crystal	space group	system	method	result
KAgC2	P4/mmm	-0.75% biaxial strain in the (110) plane	r2SCAN+D3(BJ)-ATM	strain-induced change in total energy 1.486 meV/atom; half-trace of the in-plane stress tensor (compression negative) -1.381 GPa
hexagonal MgTiAu₂	No. 194	-	PET-MAD-S 1.6 (machine-learned potential)	volume 18.1 Å³ per atom